gaseous LaMe2(OH) (name: hydroxodimethyllanthanum) was studied in ωB97X-D3(BJ), where its distance from the lanthanum centre to a ligand carbon atom equals 2.511 Å, its r(La-O) equals 2.165 Å, its bond angle ∠(C–La–C) equals 108 deg and its ∠C–La–O equals 111 deg.
Within r²SCAN + harmonic transition-state theory, O_{i} diffusion in orthorhombic titanium monosilicide (#62) (in the direction of most rapid transport, [010]) (remark: not checked against measurements; most of the impurity would be trapped at vacancies, so a measured diffusivity would be lower) is found to have a log10 diffusivity (m²/s, T = 100 °C) of -15.5, a log10 diffusivity (m²/s, T = 400 °C) of -11.5, a log10 diffusivity (m²/s, T = 800 °C) of -9.7, a diffusion Ea (local Arrhenius slope, 400 °C) of 0.65 eV and a log10 of the diffusion pre-exponential factor D0 (m²/s) at 400 °C of -6.7.
Within a collision-limit estimate on CCSD(T)//PBE0-D3(BJ) with Lindemann falloff, the gas-phase reaction Al(dmap)I2 → AlI2 + dmap (dmap: 1-dimethylamino-2-propoxide) (remark: not checked against measurements) is found to have a decadic logarithm of the maximum rate coefficient in s⁻¹ at 300 °C in 100 Pa of N2 of -33.4.
Within HSE06, Ge on N's site in beta-Si3N4 (P63/m) (in its lowest form at each charge) (remark: not checked against measurements) is found to have a defect relaxation volume in charge state +1 at EF = E_VBM of 16.5 Å3, a relaxation volume in charge state +1 with the Fermi level at the conduction band minimum of 18.7 Å3, a sensitivity of the defect formation energy to biaxial tensile strain in the (001) plane, charge state +1, electron chemical potential at the VBM of -703 meV/% and a formation energy change per unit tensile strain under [100] uniaxial stress, q = +1, EF at the valence band maximum of -203 meV/%.